First-principles data

| Compound | Symmetry | Case | Functional | Remark | Transverse strain (along [2-1-10], at 1% tensile strain) [%] | Transverse strain (along [2-1-10], at 2.5% tensile strain) [%] | Transverse strain (along [2-1-10], at 5% tensile strain) [%] | Transverse strain (along [2-1-10], at 7.5% tensile strain) [%] | Transverse strain (along [2-1-10], at 8.8% tensile strain) [%] | Transverse strain (along [2-1-10], at 10% tensile strain) [%] |
|---|---|---|---|---|---|---|---|---|---|---|
| Ru | P63/mmc | ordered alloy with Ta on 1 of 16 Ru sites, neutral Ru15Ta cell of symmetry P-6m2, in tension along [0001], other stresses relaxed | r²SCAN | run without spin, though a magnetic state lies lower at the highest stress | -0.2 | -0.6 | -1.0 | -1.4 | -1.6 | -1.8 |